{"compound": "Ca2ScPt7P3", "space_group": "I-4m2, No. 119", "method": "the Boltzmann equation for a metal (on r2SCAN's electron-phonon coupling, with PBEsol's spin-orbit correction)", "mean free path of electrons at 300 K in r2SCAN, with any correction for spin-orbit coupling [nm]": 6.1, "phonon-limited resistivity at 300 K [μΩ cm]": 62.27, "resistivity at 300 K of a square wire 8 nm wide in r2SCAN, with any correction for spin-orbit coupling [μΩ cm]": 71.8, "Drude lifetime of the electrons at 300 K in r2SCAN, with any correction for spin-orbit coupling [fs]": 13.4, "ratio of the highest to the lowest resistivity by direction in r2SCAN, with any correction for spin-orbit coupling": 3.31, "phonon-limited resistivity at 300 K along the best direction in r2SCAN, with any correction for spin-orbit coupling [μΩ cm]": 47.78}
{"compound": "monoclinic GaAlO3", "space_group": "C2/m, No. 12", "method": "r²SCAN", "formation energy [eV per atom]": -2.70}
{"compound": "Mo5B3(001) surface", "space_group": "I4/mcm, No. 140", "method": "r²SCAN", "surface energy [J/m²]": 3.03}
{"compound": "V6RhCu(221) surface", "space_group": "Pm-3, No. 200", "method": "r²SCAN", "surface energy [J/m²]": 3.06}
{"compound": "Ho3Cu4Ge4", "space_group": "Immm, No. 71", "method": "r²SCAN", "phonon-limited resistivity at 300 K [μΩ cm]": 20.6}
{"compound": "InAl2As3", "space_group": "P3m1, No. 156", "method": "r2SCANh", "formation energy [eV per atom]": -0.55}
{"compound": "TaFe2", "space_group": "P6_3/mmc, No. 194", "method": "r2SCAN+DMFT at 600 K with a fixed double counting", "remark": "with mostly assumed scattering", "paramagnet's electronic thermal conductivity at 600 K by DMFT [W/(m K)]": 17.8}
{"compound": "Ti2Si2O7", "space_group": "C2/m, No. 12", "method": "GGA-PBEsol", "density [g/cm³]": 3.67, "energy above competing phases [meV/atom]": 105}
{"compound": "Co2Al", "space_group": "P-3m1, No. 164", "method": "phonons alone in PBEsol, with the spins held in order, at 300 K", "phonon-limited mean free path of electrons at 300 K [nm]": 11.5, "phonon-limited resistivity at 300 K [μΩ cm]": 15.75}
{"compound": "CuIn5S8", "space_group": "C2, No. 5", "system": "temperature: 300", "method": "r2SCAN+rVV10", "lattice thermal conductivity along c at 300 K by the Boltzmann equation in r2SCAN [W/(m K)]": 3.99}
{"compound": "ZrCuSn", "space_group": "Pnma", "method": "G0W0@r2SCAN", "lifetime of electrons at 2 eV by G0W0 [fs]": 5.4, "inelastic mean free path of electrons at 2 eV by G0W0 [nm]": 1.6, "inelastic mean free path of electrons at 5 eV by G0W0 [nm]": 0.58, "lifetime of holes at 2 eV by G0W0 [fs]": 7.4, "inelastic mean free path of holes at 2 eV by G0W0 [nm]": 2.6}
{"compound": "Ca4GaSn3", "space_group": "Pmm2, No. 25", "method": "r2SCAN, from the Fermi surface", "mean plasma frequency [eV]": 2.37}
{"compound": "Dy5Ru2Te2", "space_group": "Cmcm, No. 63", "method": "r²SCAN", "bulk modulus [GPa]": 63}
{"compound": "stannic selenide", "space_group": "I-42d, No. 122", "lab value": "SnSe2 (CdI2 type (C6), P-3m1): smallest direct gap = 1.62 eV (direct transition, optical absorption)", "method": "HSE", "calculated least direct gap [eV]": 2.19}
{"compound": "gadolinium zirconate pyrochlore", "system": "U: 5, valence: 3", "method": "r2SCAN+U, with Gd³⁺ and U = 5 eV", "position of the highest filled 4f level by r2SCAN+U [eV]": -5.3, "position of the lowest empty 4f level by r2SCAN+U [eV]": 6.6}
{"compound": "marcasite-type RuTe2", "space_group": "Pnnm", "method": "r²SCAN", "lattice thermal conductivity along a at 300 K by the Boltzmann equation in r2SCAN [W/(m K)]": 22.47, "lattice thermal conductivity along b at 300 K by the Boltzmann equation in r2SCAN [W/(m K)]": 21.18, "lattice thermal conductivity along c at 300 K by the Boltzmann equation in r2SCAN [W/(m K)]": 26.34, "free path beyond which half of the heat is carried at 300 K by the Boltzmann equation in r2SCAN [nm]": 72.4, "mean lattice thermal conductivity with one isotope of each element at 300 K by the Boltzmann equation in r2SCAN [W/(m K)]": 26.82, "share of the heat-carrying phonons' scattering that is by four-phonon collisions at 300 K by the Boltzmann equation in r2SCAN [%]": 4.2}
{"compound": "AgAl3As2Te2", "space_group": "P-4m2", "method": "full matrix elements in PBEsol, on HSE06's bands", "remark": "not converged", "hole mobility from full matrix elements [cm²/(V s)]": 42}
{"compound": "MgCd2Te3", "space_group": "Cc, No. 9", "method": "HSEsol", "magnetic moment [μB per atom]": 0.00}
{"compound": "V7Pt", "space_group": "Im-3m", "method": "r²SCAN", "bulk modulus [GPa]": 219}
{"compound": "Cd5SeS4", "space_group": "I-4", "method": "r²SCAN", "formation energy [eV per atom]": -0.80}
{"compound": "K2ZnO2", "space_group": "Ibam, No. 72", "method": "AMSET without the carriers' screening of phonons (r2SCAN's bands fitted to HSE06's, with spin-orbit coupling)", "mobility of electrons at 600 K by AMSET [cm²/(V s)]": 9, "peak power factor with electrons at 600 K by AMSET [μW/(cm K²)]": 1.3, "Seebeck coefficient with 10¹⁹ electrons per cm³ at 600 K by AMSET [μV/K]": -254, "peak figure of merit with electrons at 600 K for an assumed lattice": 0.07, "mobility of electrons at 600 K by AMSET along the second-best axis [cm²/(V s)]": 9, "rate at which polar phonons scatter electrons in the pure crystal at 600 K [per ps]": 465.7}
{"compound": "Sc8RuAg2", "space_group": "C2/m", "system": "(201) surface", "method": "r²SCAN", "surface energy [J/m²]": 1.26}
{"compound": "ZnAlAsSe", "space_group": "R3m, No. 160", "method": "HSE06+D3", "calculated least direct gap [eV]": 2.56, "calculated band gap with spin-orbit coupling [eV]": 2.45, "density [g/cm³]": 4.62, "energy above competing phases [meV/atom]": 4}
{"compound": "Na2SiS3", "space_group": "Cmc2_1, No. 36", "method": "strained cells' stresses (r2SCAN)", "longitudinal modulus, as AMSET was given it [GPa]": 49}